InGa2AlO6 (R3) by r2SCAN meta-GGA (remark: doubtful: it includes the strain energy of another functional's geometry) -> E_f -2.31 eV/atom
cubic lanthanum aluminate by r2SCAN meta-GGA -> E_f -3.69 eV/atom [expt.: LaAlO3 (perovskite, R-3c): formation enthalpy -1801.6 kJ/mol (298 K)]
TaNbW2Ge2Si6 (Pm), 1 + 1 superlattice by MS2 (remark: doubtful: it includes the strain energy of another functional's geometry) -> E_f -0.24 eV/atom
AlB2N4Sc (P3m1, No. 156), superlattice, 1/1 stacking by DFT (PBEsol) -> E_f -0.92 eV/atom
AlGaIn4Sb6 (P3m1, No. 156), superlattice, 1/1 stacking by PET-OMat-S (machine-learned potential) -> E_f -0.11 eV/atom
CdHgSe3Zn (P3m1, No. 156) by PET-OMat-S (machine-learned potential) -> E_f -0.48 eV/atom
Mo2N4TiV (P-6m2, No. 187), superlattice, 1/1 stacking by revTPSS (remark: doubtful: it includes the strain energy of another functional's geometry) -> E_f -0.96 eV/atom
Ag2InSn (P2/c, No. 13), superlattice, 4/4 stacking by DFT (PBE) (remark: doubtful: it includes the strain energy of another functional's geometry) -> E_f 0.07 eV/atom
HfN2Ti2Zr (Pm, No. 6), superlattice, 1/1 stacking by PET-MAD-S 1.6 (machine-learned potential) -> E_f -1.40 eV/atom
Cd2PdZn (Pmm2, No. 25) by PET-MAD-S 1.6 (machine-learned potential) -> E_f -0.23 eV/atom
CdPb3Se2Te2 (P21/m, No. 11), superlattice, 2/2 stacking by MACE-MPA-0 (machine-learned potential) -> E_f -0.46 eV/atom
silver subfluoride (Ag2F) by SevenNet-0 (machine-learned potential) -> E_f -0.70 eV/atom [expt.: formation enthalpy -211 kJ/mol (298.15 K)]